{"formula": "amorphous InGaZnO4", "case": "hydroxyl's O at interstitial H (charge +1)", "xc": "LAK on r2SCAN geometries", "remark": "such values missed their lab check; a learned potential made the glass; some sites aren't minima in HSE06; some sites include a lasting rearrangement of the glass", "average magnitude of C_Q = e²qQ/h for ¹⁷O across 61 sites [MHz]": 5.73, "lowest absolute value of C_Q(¹⁷O) across 61 sites [MHz]": 3.58, "max abs(C_Q) of ¹⁷O over 61 sites [MHz]": 7.76, "SD (1σ) of abs(C_Q) for ¹⁷O over 61 sites [MHz]": 0.87, "mean abs(C_Q) of ¹⁷O bonded to 1 Ga and 1 Zn (4 sites) [MHz]": 6.15, "mean abs(C_Q) of ¹⁷O bonded to 1 Ga and 2 Zn (7 sites) [MHz]": 5.74}